| Crystal | Space group | Case | Functional | Remark | Result |
|---|---|---|---|---|---|
| rutile MoO₂ | P4₂/mnm | using the PtO₂ cell parameters | GGA-PBEsol | doubtful | density of electronic states g(E) within roughly 0.2 eV on either side of the Fermi level 0.453 states/eV per atom |
| WIrCoNi | Pmmm | - | DFT-LDA | - | density of electronic states g(E) within roughly 0.2 eV on either side of the Fermi level 0.710 states/eV per atom; mean carrier speed at the Fermi energy 2.636 10⁵ m/s |